First-principles data

Task: estimate the HSE06-D3(BJ)//r2SCAN+rVV10 result for the reaction O-[C3H9Si]* + GaMe3 → O-GaMe2* + [C3H9Si]Me (GaMe3 = trimethylgallium) at a full inhibitor layer of (dimethylamino)trimethylsilane (bound by SiMe3(NMe2) + H* → SiC3H9* + C2H7N; 2.8 per nm²), less one molecule per cell, on amorphous SiO2 with 4.1 OH per nm² (1.45 nm² cell) (remark: not checked against measurements; includes a rearrangement of the surface; one patch of a glass that a learned potential made; the slab has a lower form).
Answer: ΔE_r for forming the adsorbed products from the non-interacting reactants -0.17 eV and reaction energy including product desorption, relative to the separated reactants 0.09 eV

Q: What does rev-vdW-DF2//r2SCAN+rVV10 give for the reaction Ru(cymene)(chd·H)* + H2 → RuH(cymene)(chd·H)* + H* (with that H on an atom that held the fragment) on amorphous HfO₂ with an OH density of 6.7 nm⁻² and an adsorbed O-Ru(cymene)(chd·H)* left by O-H* + Ru(cymene)(chd) (1.19 nm² of surface per supercell) (remark: not checked against measurements; a product has no bond to the surface, and might desorb; one patch of a glass that a learned potential made; other bonds change too)?
A: The ΔE_r for forming the adsorbed products from the non-interacting reactants is -0.49 eV.

Q: What does rev-vdW-DF2//r2SCAN+rVV10 give for the reaction MoO2Cl2 → MoO2Cl* + Cl* at a full inhibitor layer of aniline (bound by aniline → C6H6N* + ½ H2; 4.0 per nm²) on Ru(0001)-(2×2)-O (0.25 ML, hcp sites) (1.76 nm² of surface per supercell) (remark: not checked against measurements; the inhibitors move aside, over an unknown barrier)?
A: The ΔE_r for forming the adsorbed products from the non-interacting reactants is 0.30 eV.

Q: What does r2SCAN+rVV10 give for the reaction [C4H9S]* + GaMe3 → Me* + [C4H9S]GaMe2 (GaMe3 = trimethylgallium) at a full inhibitor layer of butanethiol (bound by BuSH → C4H9S* + ½ H2; 5.6 per nm²) on clean TiN(100) surface (1.78 nm² of surface per supercell) (remark: not checked against measurements; in the adsorbed product the ligand only bridges to the surface; the reference layer relaxed to a lower form)?
A: The ΔE_r for forming the adsorbed products from the non-interacting reactants is 1.10 eV.

Task: estimate the RPBE//r2SCAN+rVV10 result for the reaction CH3S* + H2O → MeSH + OH* at a full inhibitor layer of methanethiol (bound by MeSH → CH3S* + ½ H2; 8.1 per nm²) on bare W(110) (1.48 nm² cell) (remark: r2SCAN+rVV10 missed its lab check on layers' densities and losses; other bonds change too).
Answer: reaction energy including product desorption, relative to the separated reactants 0.01 eV

Task: estimate the optB88-vdW//r2SCAN+rVV10 result for the reaction C2H3O2* + H2 → AcOH + H* at a full inhibitor layer of acetic acid (bound by AcOH + OH* → C2H3O2* + H2O; 4.1 per nm²) on a-MoO₃ surface (4.1 OH nm⁻²) representing the native oxide of molybdenum (1.46 nm² of surface per supercell) (remark: r2SCAN+rVV10 missed its lab check on layers' densities and losses; one patch of a glass that a learned potential made; the reference surface relaxed to a lower form).
Answer: reaction energy including product desorption, relative to the separated reactants 1.08 eV

Task: estimate the optB88-vdW//r2SCAN+rVV10 result for the reaction [C4H9S]* + Ru(tmm)(CO)3 → [C4H9S]Ru(tmm)(CO)2* + CO (Ru(tmm)(CO)3 = tricarbonyl(trimethylenemethane)ruthenium) at a full inhibitor layer of butanethiol (bound by BuSH + NH2* → C4H9S* + NH3; 3.4 per nm²) on NH₂- and H-passivated Si(100)-(2×1) with one of each on every dimer and the NH₂ groups lined up on a single side of the row (1.18 nm² of surface per supercell) (remark: not checked against measurements).
Answer: ΔE_r for forming the adsorbed products from the non-interacting reactants 0.59 eV and reaction energy including product desorption, relative to the separated reactants 0.60 eV

Q: What does r2SCAN+rVV10 give for the reaction [C3H4F3S]* + MoO2Cl2 → Cl* + [C3H4F3S]MoO2Cl at a full inhibitor layer of CF3C2H4SH (bound by CF3C2H4SH → C3H4SF3* + ½ H2; 5.9 per nm²) on bare Mo(110) surface (1.54 nm² of surface per supercell) (remark: not checked against measurements)?
A: The reaction energy including product desorption, relative to the separated reactants is 1.06 eV.

Q: What does r2SCAN+rVV10 give for the reaction RuO4 → RuO3* + O* on half-monolayer Cl adsorbed in the fourfold hollows of Cu(100) (c(2×2) overlayer) (1.01 nm² of surface per supercell) (remark: not checked against measurements; other bonds change too)?
A: The reaction energy from the separated reactants to the adsorbed products, with the surface annealed is -0.56 eV.